DFT results

r2SCAN+D3(BJ) run on HfZrS4 [P2/m], -1.6% biaxial strain in the (001) plane finished: longest distance from S to its first shell of neighbours = 2.566 Å, strain normal to the (001) plane = 0.423 %
r2SCAN meta-GGA run on emplectite CuBiS2, at 3 GPa finished: longest distance from S to its first shell of neighbours = 2.556 Å, change in volume = -4.617 %
r2SCAN+D3(BJ) run on InGaS2Se [Cmc2_1], -2.25% uniaxial strain along [010] finished: longest distance from S to its first shell of neighbours = 2.712 Å, mean transverse strain = 0.297 %
r2SCAN meta-GGA run on MgGaAlSeS2Te [P1], +0.8% biaxial strain in the (001) plane finished: longest distance from S to its first shell of neighbours = 2.496 Å, strain normal to the (001) plane = -1.019 %